outward H diffusion at Mo(111), 1.9 H atoms/nm², from its most stable site up to 2.15 Å deep to that on the surface, no tunneling by rev-vdW-DF2 + harmonic transition-state theory (remark: this method missed its lab check; run without spin, though it may be magnetic) → lg(k/s⁻¹) at 200 °C 9.2, lg(k/s⁻¹) at 300 °C 9.9, lg(k/s⁻¹) at 400 °C 10.4
HfAl₂O₅ with an amorphous structure, reaction Al-O + H2 → Al-H + H-O of one molecule with one Al-O bond, at one 1.8 Å bond picked for a low transition state, with the attacked Al bonded to 4 O, and the leaving O to 3 Al at angles of 120° and 131° to the bond by transition-state theory on r2SCAN+rVV10 (remark: not checked against measurements; a learned potential made the glass; other bonds change too; may be several orders of magnitude too high; the search is unsure in glasses with a metal; rough, as the saddle's unstable mode wasn't resolved; no tunnelling or back reaction) → decadic logarithm of the rate coefficient in s⁻¹ for a molecule in the site neighbouring the bond at 25 °C 9.2
inward diffusion of O at the Ru(10-11) surface, the most weakly bound atom of an adsorbed layer of 10.6 O atoms/nm² (7 per cell), with the others left on the surface, from its most stable site up to 2.15 Å deep to that 2.15 to 4.3 Å deep by rev-vdW-DF2 + harmonic transition-state theory (remark: not checked against measurements; a host atom moved far off its site) → lg(k/s⁻¹) at 200 °C -8.6, lg(k/s⁻¹) at 300 °C -4.8, lg(k/s⁻¹) at 400 °C -2.2
in-diffusion of S at Si/Ti-terminated C54-TiSi₂(131), axes a < b < c, 1.4 S atoms/nm², from its most stable site on the surface to that 2.15 to 4.3 Å deep by rev-vdW-DF2 + harmonic transition-state theory (remark: not checked against measurements; rough, as the saddle is mainly a motion of other atoms; the saddle leads to a state with a displaced host atom) → lg(k/s⁻¹) at 200 °C -41.1, lg(k/s⁻¹) at 300 °C -31.7, lg(k/s⁻¹) at 400 °C -25.1
inward diffusion of N at the Si/Ti-terminated TiSi(210) surface, axes b < c < a, the most weakly bound atom of an adsorbed layer of 5.1 N atoms/nm² (5 per cell), with the others left on the surface, from its most stable site on the surface to that up to 2.15 Å deep by r2SCAN+rVV10 + harmonic transition-state theory on rescaled rev-vdW-DF2 geometries and vibrations (remark: not checked against measurements) → lg(k/s⁻¹) at 200 °C -0.1, lg(k/s⁻¹) at 300 °C 2.2, lg(k/s⁻¹) at 400 °C 3.8
outward diffusion of N at the stepped Rh(211) surface, the most weakly bound atom of an adsorbed layer of 9.9 N atoms/nm² (7 per cell), with the others left on the surface, from its most stable site up to 2.15 Å deep to that on the surface by rev-vdW-DF2 + harmonic transition-state theory (remark: not checked against measurements; a whole plane shifted sideways, so it may depend on the slab's size) → lg(k/s⁻¹) at 200 °C 5.3, lg(k/s⁻¹) at 300 °C 6.7, lg(k/s⁻¹) at 400 °C 7.6
ZnSnO₃ with an amorphous structure, reaction Sn-O + H2 → Sn-H + H-O of one molecule with one Sn-O bond, at one 2.09 Å bond picked as typical, with the attacked Sn bonded to 6 O, and the leaving O to 2 Sn and 1 Zn at angles of 98° and 108° to the bond by transition-state theory on r2SCAN+rVV10 (remark: not checked against measurements; a learned potential made the glass; other bonds change too; the search is unsure in glasses with a metal; reducing the cations instead may be far more favourable; no tunnelling or back reaction) → decadic logarithm of the rate coefficient in s⁻¹ for a molecule in the site neighbouring the bond at 400 °C 3.4, log10 of the number of reactions per bond per second at 400 °C when equilibrated with the gas at 1 bar -9.7, decadic logarithm of the rate coefficient in s⁻¹ for a molecule in the site neighbouring the bond at 900 °C 7.4, log10 of the number of reactions per bond per second at 900 °C when equilibrated with the gas at 1 bar -2.7
Hf₂Si₂O₅N₂ with an amorphous structure, reaction Si-O + H2 → Si-H + H-O of one molecule with one Si-O bond, at one 1.63 Å bond picked for a low product, with the attacked Si bonded to 1 O and 3 N, and the leaving O to 1 Si and 2 Hf at angles of 123° and 126° to the bond by transition-state theory on r2SCAN+rVV10 (remark: not checked against measurements; a learned potential made the glass; may be several orders of magnitude too high; the search is unsure in glasses with a metal; the highest of 2 saddles; a higher saddle may lie on the way; no tunnelling or back reaction) → decadic logarithm of the rate coefficient in s⁻¹ for a molecule in the site neighbouring the bond at 25 °C -52.7, log10 of the number of reactions per bond per second at 25 °C when equilibrated with the gas at 1 bar -55.6
Al₂SiO₅ with an amorphous structure, reaction Al-O + H2 → Al-H + H-O of one molecule with one Al-O bond, at one 1.7 Å bond picked for a low transition state and for a low product, with the attacked Al bonded to 4 O, and the leaving O to 2 Al at an angle of 126° to the bond by transition-state theory on r2SCAN+rVV10 (remark: not checked against measurements; a learned potential made the glass; other bonds change too; may be several orders of magnitude too high; the search is unsure in glasses with a metal; the attacked bond doesn't fully break; no tunnelling or back reaction) → decadic logarithm of the rate coefficient in s⁻¹ for a molecule in the site neighbouring the bond at 25 °C 0.3, log10 of the number of reactions per bond per second at 25 °C when equilibrated with the gas at 1 bar -6.0